First-principles data

Co2Ge [Pnma, #62] / r2SCAN+DMFT at 600 K with a fixed double counting (remark: with mostly assumed scattering) / paramagnetic DMFT electronic thermal conductivity at 600 K 14.8 W m-1 K-1
GdCo3ZnB [P6/mmm, #191] / r2SCAN+DMFT at 600 K with a fixed double counting (remark: with mostly assumed scattering) / paramagnetic DMFT electronic thermal conductivity at 600 K 31.8 W m-1 K-1
TiCo7 [Fm-3m, #225] / r2SCAN+DMFT at 600 K with a fixed double counting (remark: with mostly assumed scattering) / paramagnetic DMFT electronic thermal conductivity at 600 K 47.5 W m-1 K-1
AuBe5-type ZrNi5 [F-43m] / r2SCAN+DMFT at 600 K with a fixed double counting (remark: with mostly assumed scattering) / paramagnetic DMFT electronic thermal conductivity at 600 K 22.0 W m-1 K-1
Fe3GaSi2 [P6/mmm, #191], j: 0.1, double counting: fixed, bands: r2scan, kelvin: 600 / r2SCAN+DMFT at 600 K with J = 0.1 eV and a fixed double counting (remark: with mostly assumed scattering) / paramagnetic DMFT electronic thermal conductivity at 600 K 36.0 W m-1 K-1
Co2Si [Pnma, #62] / r2SCAN+DMFT at 600 K with a fixed double counting (remark: with mostly assumed scattering) / paramagnetic DMFT electronic thermal conductivity at 600 K 15.9 W m-1 K-1
Tc7Ni9 [I4/mmm] / r2SCAN+DMFT at 600 K with a fixed double counting (remark: with mostly assumed scattering) / paramagnetic DMFT electronic thermal conductivity at 600 K 48.9 W m-1 K-1
ZrCoGe [Pnma] / r2SCAN+DMFT at 600 K with a fixed double counting (remark: with mostly assumed scattering) / paramagnetic DMFT electronic thermal conductivity at 600 K 11.5 W m-1 K-1